DFT results

Calculations on TbPdGa (No. 62) with r²SCAN yield a terbium 5d occupation number per atom of 2.0, a DOS-weighted average of E − E<sub>F</sub> over occupied Tb 5d states of -2.50 eV, a palladium 4d occupation number per atom of 9.2, a DOS-weighted average of E − E<sub>F</sub> over occupied Pd 4d states of -3.58 eV, a gallium 4s occupation number per atom of 1.2 and a DOS-weighted average of E − E<sub>F</sub> over occupied Ga 4s states of -6.62 eV.
With r²SCAN, we obtain for Ti<sub>3</sub>NbGa<sub>2</sub> (No. 123) a titanium 3d occupation number per atom of 2.9, a DOS-weighted average of E − E<sub>F</sub> over occupied Ti 3d states of -1.37 eV, a niobium 4d occupation number per atom of 4.4, a DOS-weighted average of E − E<sub>F</sub> over occupied Nb 4d states of -1.41 eV, a gallium 4s occupation number per atom of 1.2 and a DOS-weighted average of E − E<sub>F</sub> over occupied Ga 4s states of -6.79 eV.
Calculations on Lu<sub>2</sub>Ni<sub>21</sub>B<sub>6</sub> (No. 225) with r²SCAN yield a boron 2p occupation number per atom of 2.8 and a DOS-weighted average of E − E<sub>F</sub> over occupied B 2p states of -4.75 eV.
Calculations on Ba(N<sub>3</sub>)Br (No. 11) with r²SCAN yield a barium 5p occupation number per atom of 6.0, an occupied Ba 5p band centre relative to the VBM of -11.12 eV, a nitrogen 2p occupation number per atom of 3.3, an occupied N 2p band centre relative to the VBM of -4.02 eV, a bromine 4p occupation number per atom of 5.8 and an occupied Br 4p band centre relative to the VBM of -1.04 eV.
With r²SCAN, we obtain for NiCu3 (Pmmn) a nickel 3d occupation number per atom of 9.0, a DOS-weighted average of E − E<sub>F</sub> over occupied Ni 3d states of -1.34 eV, a copper 3d occupation number per atom of 9.8 and a DOS-weighted average of E − E<sub>F</sub> over occupied Cu 3d states of -2.96 eV.
With r²SCAN, we obtain for K<sub>2</sub>NdP<sub>5</sub>O<sub>15</sub> (No. 9) an oxygen 2p occupation number per atom of 5.0 and an occupied O 2p band centre relative to the VBM of -2.76 eV.
With r2SCAN+rVV10, we obtain for Na<sub>3</sub>La<sub>3</sub>SnS<sub>8</sub> (No. 166) a lanthanum 5d occupation number per atom of 1.7, a lanthanum 4f occupation number per atom of 0.2, an occupied La 4f band centre relative to the VBM of -0.68 eV, a tin 5s occupation number per atom of 1.2, an occupied Sn 5s band centre relative to the VBM of -6.89 eV and a tin 5p occupation number per atom of 1.9.
Calculations on Ba<sub>8</sub>Ni<sub>3</sub>Si<sub>43</sub> (No. 155) with r²SCAN yield a barium 5p occupation number per atom of 5.9, a DOS-weighted average of E − E<sub>F</sub> over occupied Ba 5p states of -14.44 eV, a nickel 3d occupation number per atom of 9.0, a DOS-weighted average of E − E<sub>F</sub> over occupied Ni 3d states of -2.27 eV, a silicon 3p occupation number per atom of 3.0 and a DOS-weighted average of E − E<sub>F</sub> over occupied Si 3p states of -4.31 eV.